First-principles data

gas-phase dissociative ionization e⁻ + n-Si4H10 → SiH3SiHSiH2SiH3⁺ + H + 2 e⁻, parent molecule: tetrasilane by r²SCAN-D4//ωB97X-D3(BJ) (remark: not checked against measurements) → reaction threshold energy from thermochemistry at 0 K 10.22 eV
gas-phase reaction e + CoI → I⁺ + Co + 2e by B2GP-PLYP-D3(BJ)//ωB97X-D3(BJ) (remark: not checked against measurements; includes a large, rough spin-orbit shift) → reaction threshold energy from thermochemistry at 0 K 13.10 eV
gas-phase ion-pair formation e⁻ + InMe(OH2) → In(OH2)⁺ + CH3⁻ + e⁻ by B2GP-PLYP-D3(BJ)//ωB97X-D3(BJ) (remark: not checked against measurements) → reaction threshold energy from thermochemistry at 0 K 7.30 eV
the gas-phase dissociative ionization e⁻ + IrF6 → IrF5 + F⁺ + 2 e⁻ by r²SCAN-D4//ωB97X-D3(BJ) (remark: not checked against measurements; includes a large, rough spin-orbit shift) → reaction threshold energy from thermochemistry at 0 K 21.19 eV
gas-phase dissociative ionization e⁻ + ZrMeCl3 → ZrCl3⁺ + CH3 + 2 e⁻ by PBE0-D3(BJ)//ωB97X-D3(BJ) (remark: not checked against measurements) → reaction threshold energy from thermochemistry at 0 K 10.76 eV
gas-phase dissociative ionization e⁻ + NMe → N + CH3⁺ + 2 e⁻ by CCSD(T)//ωB97X-D3(BJ) (remark: not checked against measurements) → reaction threshold energy from thermochemistry at 0 K 12.81 eV
the gas-phase dissociative electron attachment e⁻ + AsOCl3 → AsCl3 + O⁻ by B2GP-PLYP-D3(BJ)//ωB97X-D3(BJ) (remark: not checked against measurements) → reaction threshold energy from thermochemistry at 0 K 1.60 eV
gas-phase dissociative ionisation to a cation made up of loosely bound fragments (InH₃(NH₃) + e⁻ → InH₃⁺ + NH₃ + 2e⁻) by PBE0-D3(BJ)//ωB97X-D3(BJ) (remark: not checked against measurements) → reaction threshold energy from thermochemistry at 0 K 10.18 eV
O⁺ fragment ion production via e⁻ + SiOF(OH) → SiF(OH) + O⁺ + 2e⁻ in the gas phase by r²SCAN-D4//ωB97X-D3(BJ) (remark: not checked against measurements) → reaction threshold energy from thermochemistry at 0 K 19.34 eV
gas-phase DEA reaction SnOCl₂ + e⁻ → SnOCl + Cl⁻ by B2GP-PLYP-D3(BJ)//ωB97X-D3(BJ) (remark: not checked against measurements) → reaction threshold energy from thermochemistry at 0 K -0.63 eV
Br⁺ fragment ion production via e⁻ + YBr₂(NH₂) → YBr(NH₂) + Br⁺ + 2e⁻ in the gas phase by ωB97M-V//ωB97X-D3(BJ) (remark: not checked against measurements) → reaction threshold energy from thermochemistry at 0 K 16.46 eV
the gas-phase dissociative ionization e⁻ + Se(NMe2)2 → Se(NMe2) + NMe2⁺ + 2 e⁻ by CCSD(T)//ωB97X-D3(BJ) (remark: not checked against measurements; a ground state's spin is unsure; the ion is taken intact, though it has a lower isomer) → reaction threshold energy from thermochemistry at 0 K 10.84 eV
reaction TaCl₄(NC₄H₈)(g) + e⁻ → TaCl₃(NC₄H₈)⁺(g) + Cl(g) + 2e⁻, ligand: pyrrolidino by PBE0-D3(BJ)//ωB97X-D3(BJ) (remark: not checked against measurements) → reaction threshold energy from thermochemistry at 0 K 10.11 eV
the gas-phase dissociative electron attachment e⁻ + ZrF4(OMe2) → ZrF4⁻ + Me2O by ωB97M-V//ωB97X-D3(BJ) (remark: not checked against measurements) → reaction threshold energy from thermochemistry at 0 K 0.32 eV
the gas-phase dissociative electron attachment e⁻ + MoCl4(NCMe) → MoCl4⁻ + MeCN, NCMe: acetonitrile by ωB97M-V//ωB97X-D3(BJ) (remark: not checked against measurements) → reaction threshold energy from thermochemistry at 0 K -2.11 eV
gas-phase ion-pair formation e⁻ + BCl3(NHMe2) → BCl2(NHMe2)⁺ + Cl⁻ + e⁻ by ωB97M-V//ωB97X-D3(BJ) (remark: not checked against measurements) → reaction threshold energy from thermochemistry at 0 K 6.60 eV